DFT results

formula; case; functional; remark; result
hydroxylated m-ZrO2(-111) with 2.3 terminal OH, 2.3 bridging OH and 2.3 H2O per nm²; reaction O-H* + AlCl3 → O-AlCl2* + HCl (first ligand exchange), computational cell spanning 1.33 nm^2; transition-state theory on RPBE//r2SCAN+rVV10; "r2SCAN+rVV10 missed its lab check on barriers; a higher saddle may lie on the way; other bonds change too"; "lg(k/s⁻¹) for passage over the barrier from the adsorbed state at 100 °C -0.6; lg(k/s⁻¹) for passage over the barrier from the adsorbed state at 200 °C 2.2; lg(k/s⁻¹) for passage over the barrier from the adsorbed state at 300 °C 4.0; lg(k/s⁻¹) for passage over the barrier from the adsorbed state at 400 °C 5.3"
added argon atom in amorphous W2N; in one cell, at the most stable site, with nearby atoms W 2.63, N 2.65, N 2.70, N 2.70, N 2.77, N 2.80, N 2.85, W 3.04, W 3.09, W 3.26, W 3.30, W 3.32, W 3.33 Å away, without zero-point energy; DFT-r2SCAN; "not checked against measurements; a site's energy may be too low, if the glass itself settled; a most stable site has a host atom moved to another place, and a lower one may have been missed; a learned potential made the glass"; minimum solution energy per Ar atom, referenced to gaseous Ar 3.81 eV